Computed values

4H-SiC(0001̄):H (one H per top C atom) following adsorption of 2.0 HCl per square nanometre, reaction HCl(g) → HCl(surface, split or whole), surface area of 0.98 nm² per cell | HSE06//r2SCAN+rVV10 (remark: r2SCAN+rVV10 missed its lab check on metals; a rebuilt layer, which a real surface needn't reach; on the hexagonally stacked one of this polytype's two terraces) | mean reaction energy (from zero up to this coverage) -0.20 eV | mean reaction energy (from 1.0 per nm² up to this coverage) -0.13 eV
initially clean Ge(100)-p(2×2) with buckled dimers after adsorption of 6.3 N atoms per nm², reaction 1/2 N2(g) → N(surface), surface area of 1.28 nm² per cell | RPBE//r2SCAN+rVV10 (remark: r2SCAN+rVV10 missed its lab check on metals; a rebuilt layer, which a real surface needn't reach) | mean reaction energy (from 3.1 per nm² up to this coverage) 0.66 eV
rhodium (100) surface, bare before adsorption, with 3.5 × 10¹⁴ I atoms/cm² adsorbed, reaction HI(g) → I(surface) + 1/2 H2(g), surface area of 1.15 nm² per cell | rev-vdW-DF2//r2SCAN+rVV10 (remark: r2SCAN+rVV10 missed its lab check; r2SCAN+rVV10's magnetism here may be an artefact) | mean reaction energy (from zero up to this coverage) -2.64 eV
GaN(10-10), with one F on each top Ga and one H on each top N, after adsorbing 6.1 HF per nm², reaction HF(g) → HF(surface, split or whole), 0.99 nm² cell | rev-vdW-DF2//r2SCAN+rVV10 (remark: not checked against measurements; a rebuilt layer, which a real surface needn't reach) | mean reaction energy (from zero up to this coverage) -0.68 eV | mean reaction energy (from 4.1 per nm² up to this coverage) -0.88 eV
initially bare (11̄02) surface of α-Al₂O₃ after O → 2 Br exchange at 6.6 O sites per nm², reaction O(surface) + Br2(g) → 2 Br(surface) + 1/2 O2(g), surface area of 1.22 nm² per cell | rev-vdW-DF2//r2SCAN+rVV10 (remark: not checked against measurements; a rebuilt layer, which a real surface needn't reach) | mean reaction energy (from zero up to this coverage) 1.15 eV